DFT results

| compound | space group | theory | remark | heat of formation [eV per atom] |
|---|---|---|---|---|
| tetragonal CdAg2GeSe4 | No. 82 | DFT-r2SCAN | - | -0.4 |
| tetragonal AlFe6Ge | No. 123 | DFT-r2SCAN | - | -0.1 |
| monoclinic Zn3HgMgS3Te2 | No. 8 | optPBE-vdW | - | -0.7 |
| rhombohedral Cd3Sn2S2Te3 | No. 166 | PET-MAD-S 1.6 (machine-learned potential) | doubtful: the cell's symmetry or starting geometry may have kept it from a lower structure | -0.4 |
| MgAg2SiSe4 | I-42m | PBEsol+D3(BJ)-ATM | - | -0.4 |
| trigonal Nb2HfC3 | No. 164 | BEEF-vdW | - | -0.8 |
| trigonal AlLaSi2 | No. 164 | MS2 | doubtful: it includes the strain energy of another functional's geometry | -0.5 |
| cubic MgCa3O | No. 221 | SevenNet-l3i5 (machine-learned potential) | - | -1.2 |
| monoclinic Bi2SrO4 | No. 12 | MACE-MPA-0+D3(BJ) (machine-learned potential) | - | -1.9 |
| monoclinic VTaGe2Si2 | No. 12 | AM05 | doubtful: it includes the strain energy of another functional's geometry | -0.4 |
| tetragonal AgMgCo2Hf8 | No. 139 | PET-OMat-S (machine-learned potential) | - | -0.2 |
| monoclinic BaSr5O6 | No. 12 | DFT-PBEsol | - | -2.8 |
| rhombohedral In4BSb5 | No. 160 | SevenNet-0 (machine-learned potential) | - | 0.1 |
| tetragonal PdZrHfMg | No. 99 | DFT-r2SCAN | - | -0.4 |
| monoclinic ZrAuAsO5 | No. 15 | DFT-r2SCAN | - | -1.9 |
| monoclinic ordered Pd5Zn0.5Cd0.5 | No. 12 | DFT-PBEsol | - | -0.2 |
| BaSrZn4O6 | C2/m | DFT (LDA) | - | -2.1 |
| TlHBr | Immm | PET-MAD-S 1.6 (machine-learned potential) | - | -0.7 |
| tetragonal YMgNO | No. 123 | RPA@r2SCAN | - | -2.3 |
| ZnAlBTe4 | I-4 | OFR2 | - | -0.2 |
| orthorhombic Co4Sc2BCSi2 | No. 38 | DFT-r2SCAN | - | -0.5 |
| Zn3SSe2 | Immm | PET-OMat-S (machine-learned potential) | - | -0.4 |
| monoclinic Mg2Sr4Sb3As | No. 8 | r2SCAN+rVV10 | doubtful: it includes the strain energy of another functional's geometry | -1.2 |
| HfTiSe4 | C2/c | SevenNet-l3i5 (machine-learned potential) | doubtful: it includes the strain energy of another functional's geometry | -1.2 |
| tetragonal Mo2W2Ta | No. 139 | MACE-MPA-0 (machine-learned potential) | - | -0.1 |
| tetragonal Ga3AgAs2S2 | No. 115 | PET-MAD-S 1.6 (machine-learned potential) | - | -0.5 |
| orthorhombic MoReB2 | No. 38 | r2SCAN+rVV10 | - | -0.3 |
| NbPt2 | Immm | DFT-PBEsol | - | -0.7 |
| monoclinic Ag2Y2Ba2SeS5 | No. 8 | MACE-MPA-0 (machine-learned potential) | - | -1.6 |
| monoclinic ZnHgCd2TeSe2S | No. 6 | DFT-r2SCAN | - | -0.6 |
| trigonal IrRuSrS6 | No. 149 | DFT-PBEsol | - | -0.6 |
| rhombohedral ReNaCl6 | No. 148 | MS-B86bl | doubtful: it includes the strain energy of another functional's geometry | -0.8 |